Simulation summary

O8 Pb1 Sn1 Zr2 (space group #35) | GGA-PBEsol | mean electron mass: 0.42 m_e
As1 In2 P1 (space group #115) | HSE06 hybrid DFT | computed band gap: 0.7 eV
Mo1 Ta2 (space group #69) | PW91 (remark: doubtful: it includes the strain energy of another functional's geometry) | energy of formation: -0.1 eV/atom
Se4 Ta1 W1 (space group #187) | GGA-PBE | density of states within about 0.4 eV of the Fermi level: 0.365 states/eV per atom
zinc-blende BeTe, (1 1 0) face, 6.0 Å slab | GGA-PBEsol | electron affinity: 4.4 eV
Li2AuCd (space group Fm-3m), In substituting for Cd, 1 in 8 | GGA-PBEsol | density of states within about 0.4 eV of the Fermi level: 0.287 states/eV per atom
δ-Al3Ni2 (space group P-3m1), (10-10) surface, 3.5 Å film | SevenNet-0 (machine-learned potential) | surface energy: 1.9 J/m2
HfPbSi4N8 (space group R3m) | GGA-PBEsol | volume: 11 Å³/atom
MgZn2O3 (space group P3m1), Cu substituting for Mg (site 1 of 2), 1 in 6 | B3LYP | computed gap between filled and empty levels: 2.824 eV | net spin moment of the cell: 1 μB | largest spin moment on one atom: 0.735 μB
orthorhombic CsPbBr3 (space group Pnma) | HSE06 hybrid DFT | computed smallest direct gap: 3.819 eV
Al1 Ga1 In1 P3 (space group #44) | optB88-vdW | hole mass (harmonic mean over directions): 0.224 m_e
O4 Pb1 Sn3 (space group #38) | r²SCAN+rVV10 | computed band gap: 0.3 eV
Li2PdGa (space group F-43m) | GGA-PBE | volume: 14 Å³/atom
Hf1 Si8 Ti2 Zr1 (space group #8) | GGA-PBEsol | density of states within about 0.4 eV of the Fermi level: 0.284 states/eV per atom | energy of mixing from HfTiSi4 and ZrTiSi4 in the Amm2 structure: 0.125 meV/atom
Bi2 Se3 (space group #62), (0 1 0) face, 8.2 Å slab | HSE06@PBE | computed smallest direct gap: 1.856 eV; vs measured: bulk Bi2 Se3 (tetradymite, R-3m): band gap 0.27 eV (298 K)
bcc Fe (space group #229), neutral N at an interstitial site, periodic cell with 32 atoms | r2SCAN meta-GGA | density of states within about 0.4 eV of the Fermi level: 0.591 states/eV per atom | spin polarisation near the Fermi level: -20.07 % | net spin moment of the cell: 78.61 μB | largest spin moment on one atom: 2.715 μB